Crystal; System; Functional; Remark; Result
4H-SiC; Ti_Si-V_C associate, 4H polytype, charge +1, spin 1/2, on the hexagonal site of C and the quasi-cubic site of Si, about Cs symmetry, nucleus: Si with 3 C at 1.85 to 1.88 Å, 3.0 Å from the atom with the most spin, mean of 2 alike; HSE06 hybrid DFT; -; "net spin on the atom (in its Voronoi cell) 0.060 electrons; net s spin on the atom (in its PAW sphere) 0.003 electrons; net p spin on the atom (in its PAW sphere) 0.016 electrons; net d spin on the atom (in its PAW sphere) 0.003 electrons"
diamond cubic Si; Al_Si-V_Si associate, charge -2, spin 1/2, about C2h symmetry, nucleus: Si with 3 Si at 2.35 to 2.41 Å and 1 Al at 2.70 Å, 3.62 Å from the atom with the most spin, mean of 2 alike; r2SCAN on HSE06 geometries; -; net spin on the atom (in its Voronoi cell) -0.003 electrons
monoclinic HfO2; H_i-O_i associate, charge 0, spin 1/2, about C1 symmetry, nucleus: Hf with 8 O at 2.09 to 2.38 Å, 2.19 Å from the atom with the most spin; PBEsol on HSE06 geometries; this charge is never the stable one; net spin on the atom (in its Voronoi cell) -0.006 electrons
beta-Si3N4; Sb_N center, charge -3, spin 1/2, on the N site with 3 Si at a mean 1.74 Å, about C1 symmetry, nucleus: Si with 3 N at 1.82 to 1.84 Å and 1 Si at 2.40 Å, 3.04 Å from the atom with the most spin; PBEsol on HSE06 geometries; this charge is never the stable one; net spin on the atom (in its Voronoi cell) 0.094 electrons